DFT results

With r2SCAN+rVV10//rev-vdW-DF2, we obtain for H adatom on Rh(111) already carrying 7.9 NH species/nm² (1.01 nm² cell) (remark: the same calculation in rev-vdW-DF2 missed its lab check on clean surfaces; the slab's lower magnetic state isn't used) a formation energy E_f with respect to gaseous H2 of -0.22 eV and an E_ads − E_ads(clean surface), positive if weaker of 0.42 eV. Calculations on CH2CCHCCH2 adsorbed on the (010) surface of ScSi with mixed Sc/Si termination (lattice parameters c < a < b) with r2SCAN+rVV10//rev-vdW-DF2 (remark: the same calculation in rev-vdW-DF2 missed its lab check) yield a reaction energy of formation from gaseous CH4 and gaseous H2 of 5.96 eV.